Computed values

Crystal & System & Theory & Remark & Result \\
\hline
Si(100)-(2×1) with one OH and one H coadsorbed on each dimer in a non-alternating arrangement along the row & surface O atom (bonded to Si, and to Hf of the adsorbate; 0.2 Å above the adsorbate-free surface's top heavy atom) beside reacted Hf(NEt2)4 (turned into C16H41HfN4 (with H from the slab, on O)), coverage 0.42 per nm² & r2SCAN ΔSCF on r2SCAN+rVV10 geometries & its lab check passed, but had no case like this; the surface is metastable, as it has a lower form; other products may be lower & O 1s binding energy (referenced to the vacuum level of the adsorbate-free surface, calibrated to one measured line) 534.59 eV \\
GaAs & complex of substitutional Mg on the Ga site and a missing As atom, charge -2, atom: As with 3 Ga at 2.42 to 2.43 Å and 1 Mg at 2.61 Å, 2.6 Å from the defect & HSE06 ΔSCF on r2SCAN geometries & such values missed their lab check; one k-point can split like atoms by about 0.3 eV & As 3d BE shift vs. pristine crystal -0.90 eV \\
orthorhombic (Pca2_1) Hf$_{0.5}$Zr$_{0.5}$O$_{2}$(001) ferroelectric capacitor with Pd(110) electrodes at zero bias & 8 cation planes thick, ordered alloy, fcc Pd strained to fit the film, abrupt single-domain model, polarization counted from cubic fluorite, polarized from bottom to top, with one O moved from the film's outermost layer into the electrode at the bottom interface, one per 79 Å², neutral cell & LDA on r2SCAN+rVV10 geometries & the same calculation in r2SCAN+rVV10 missed its lab check; an electrode reconstructed; the defect may be spread over several sites; includes a slide or shear of the stack & reaction energy for oxygen transfer from the film into the electrode 2.62 eV \\
H/GaN(0001), with the reaction site excluded from the H coverage & reaction H2O(g) + C2H5* → OH* + C2H6(g) (exchange with a surface group; the molecule's H atom bonds to the surface group's C atom, and the rest of the molecule stays on the surface) at a surface Ga atom, H on three top atoms in four, a neighbouring Ga bears H, 1.05 nm² cell & r2SCAN+rVV10 & not checked against measurements & barrier height referenced to the adsorbed state 0.94 eV; E$_{TS}$ − E(separated reactants) -0.46 eV; activation energy of the reverse reaction starting from the adsorbed products 0.60 eV \\